First-principles data

wurtzite-stannite Cu2MgSiSe4, temperature: 600, carriers: holes, doping: 19 | r²SCAN | AMSET-calculated p-type mobility at 600 K along the axis with the second-highest mobility: 6 cm² V⁻¹ s⁻¹ | Fröhlich scattering fraction for holes in the impurity-free crystal at 600 K: 96 % | hole POP scattering rate at 600 K (undoped crystal): 126.4 per ps | hole mobility at p = 10¹⁹ cm⁻³ and 600 K (AMSET): 8 cm² V⁻¹ s⁻¹ | AMSET electrical conductivity at 600 K for a hole concentration of 10¹⁹ cm⁻³: 13 S/cm | peak thermoelectric power factor (PF) for holes along the most favorable axis calculated with AMSET at 600 K: 15.0 μW/(cm K²)